[DFT (PBEsol)] clean Si(001)-(2×1) surface, band of the scissor of SiH2 bonded to Ge and Si (mixed with the scissor of SiH2 bonded to Si; one mode per cell) at the reacting site after the step Si2H6(g) → Si2H5* + H* (at the two atoms of one dimer (bare Si and bare Ge)), 2.4 nm² cell (remark: not checked against measurements; the product may have lower forms; rough, from few k-points): absolute IR intensity A per cell (E ∥ surface, both directions summed) = 76 km/mol